compound  symmetry  method  mean atomic volume [Å3/atom]
Y$_{5}$PtZn$_{4}$  P4/mmm  PET-OMat-S (machine-learned potential)  22.6
CaPdAuAl$_{2}$  Fmm2  r2SCAN-L  19.7
Lu$_{2}$GeTe  I$\bar{4}$2d  PBEsol  34.5
CoPt$_{3}$Ni$_{3}$  R3m  PBEsol  12.7
SrFeN2  Cmce  PBEsol  13.6
ordered HgS$_{0.75}$Se$_{0.25}$  Pm  PBEsol  26.2
Ta$_{2}$Co$_{3}$Cu$_{3}$  Cm  PBEsol  12.2
ZrIrSi  Pnma  r²SCAN  16.0